amorphous In2O3, H atom (neighbours In at 1.75 Å (which has 3 O), In at 2.23 Å (6 O); nearest O at 2.38 and 2.46 Å) at interstitial H (charge -1; as H on metal; nearest metals In at 1.7 Å, In at 2.2 Å, In at 2.6 Å, In at 2.8 Å and In at 2.9 Å) / DFT (r2SCAN) (remark: such values missed their lab check, which had only other elements; a learned potential made the glass; usually not the lowest form at this charge) / ²H quadrupole coupling constant C_Q 0.063 MHz / η (EFG) 0.11
gas-phase ligand exchange Hf(N(CH3)2)3Cp + Zn(C2H5)2 → Hf(N(CH3)2)2(C2H5)Cp + Zn(N(CH3)2)(C2H5) / collision-limit rate theory on PBE0-D3(BJ)//ωB97X-D3(BJ) (remark: not checked against measurements; no saddle was found, and the real rate may be far lower; one step's saddle wasn't found in DFT) / base-10 logarithm of an upper limit to the limiting high-pressure rate constant k_∞ in cm³ molecule⁻¹ s⁻¹ at 100 °C -18.4 / base-10 logarithm of an upper limit to the limiting high-pressure rate constant k_∞ in cm³ molecule⁻¹ s⁻¹ at 200 °C -16.4 / base-10 logarithm of an upper limit to the limiting high-pressure rate constant k_∞ in cm³ molecule⁻¹ s⁻¹ at 300 °C -15.1 / base-10 logarithm of an upper limit to the limiting high-pressure rate constant k_∞ in cm³ molecule⁻¹ s⁻¹ at 400 °C -14.2
cubic boron arsenide, W interstitial (W_i), neutral, defect concentration 1 × 10²⁰ cm⁻³ / HSE06 (partly with r²SCAN force constants) + T-matrix and Boltzmann transport (remark: the same calculation in r2SCAN missed its lab check; from a small supercell, whose images affect the defect strongly) / κ_ph at T = 200 K 98.1 W m-1 K-1 / κ_ph at T = 400 K 63.9 W m-1 K-1 / κ_ph at T = 600 K 52.2 W m-1 K-1
gas-phase dissociative ionization e⁻ + Hf(NHtBu)(OMe)3 → Hf(NHtBu)(OMe)2 + OCH3⁺ (rearranged) + 2 e⁻ / PBE0-D3(BJ)//ωB97X-D3(BJ) (remark: not checked against measurements) / thermodynamic energy threshold E_thr at 0 K 12.28 eV
β-phase Si3N4 (10-10) surface with areal densities of 4.5 NH2/nm² and 4.5 NH/nm², band of the N-H stretch of NH bonded to two Si (2 modes per cell) at the reacting site before the step N-H* + Hf(NMe2)4 → N-Hf(NMe2)3* + HNMe2, 1.3 nm² surface cell / r²SCAN+rVV10 (remark: such values missed their lab check in r2SCAN+rVV10) / ω_harm (intensity-weighted mean) 3524 cm-1 / band position with Morse anharmonic correction 3365 cm-1 / harmonic vibrational frequency upon H-to-D isotopic substitution 2574 cm-1
bcc Mo Σ11 (113)[1-10] symmetric tilt grain boundary containing In, Mo-site substitution at the site of greatest compression, GB area per solute 0.99 nm² / DFT (r2SCAN) (remark: this method missed its lab check) / impurity segregation energy with respect to the substitutional position in bulk Mo (negative = attractive) -0.11 eV
amorphous HfO2 on monolayer WS2, S atom (bonded to 3 W at 2.36 to 2.38 Å; 3.2 Å from the defect's centre; 1.4 Å into the monolayer WS2 from the other interface) at an S vacancy (charge -1; spin moment 1 μB; 1.5 Å into the monolayer WS2 from the interface) in a stack / PBEsol ΔSCF on HSE06+D3(BJ) geometries (remark: atoms' shifts narrowly missed their lab check; one small model of the interface) / initial-state part of the S 2p shift (relative to the mean line inside the monolayer WS2 without the defect) -0.66 eV / final-state (screening) part of the S 2p shift (relative to the mean line inside the monolayer WS2 without the defect) 0.07 eV
Al7BN8 (Cm), interstitial Au, an ordered alloy / DD-RSH-CAM (remark: a lower state may be missing; spin-orbit coupling matters here, and is left out; less sure for a partly filled d or f shell; this method missed its lab check) / (-1/+1) defect level above the top of the valence band 4.40 eV / (-1/+1) defect level below the bottom of the conduction band 1.50 eV